{"compound": "diffusion of the pair of substitutional S and a vacancy on Al sites along the (211) twin boundary in θ-CuAl2", "method": "RPBE", "remark": "not checked against measurements", "defect formation energy at the boundary minus that of the same defect in bulk CuAl₂ [eV]": -0.51}
{"compound": "diffusion of the interstitial O along the coincidence interface of Al-terminated θ-CuAl2(001) with two sheets of graphene", "system": "matched at 3:20 surface cells, rotated by 15°, graphene strained by 3.5% and -0.4%", "method": "rev-vdW-DF2", "remark": "the same calculation in r2SCAN missed its lab check; an idealized interface", "defect formation energy at the boundary minus that of the same defect in bulk CuAl₂ [eV]": -0.41}